Nb2 Ta1 Zr1 (Fm-3m) by DFT (PBEsol) -> bulk modulus 161 GPa
Co2 Ge1 Si2 (P-3m1) by DFT (PBEsol) -> bulk modulus 186 GPa
B2 Ru2 Tb1 (I4/mmm) by DFT (PBEsol) -> bulk modulus 77 GPa
InGa2N2As (Imm2) by hybrid DFT (HSE06) -> bulk modulus 122 GPa
KSnAs (P3m1) by DFT (PBEsol) -> bulk modulus 28 GPa
Cd1 Mg1 S3 Te1 Zn2 (Cm) by DFT (PBEsol) -> bulk modulus 60 GPa
Ge1 O8 Pb1 Si2 (Immm) by PET-OMat-S (machine-learned potential) -> bulk modulus 201 GPa
MoW2N3 (R32) by DFT (PBEsol) -> bulk modulus 397 GPa
La1 Ni1 Sb1 (F-43m) by DFT (PBEsol) -> bulk modulus 89 GPa
As2 Cu1 Sr2 Zn1 (P-6m2) by PET-MAD-S 1.6 (machine-learned potential) -> bulk modulus 52 GPa
Cu2 Sn1 Y1 (Fm-3m) by DFT (PBEsol) -> bulk modulus 100 GPa
Sn3SiO8 (Cmmm) by PET-OMAD-S (machine-learned potential) -> bulk modulus 207 GPa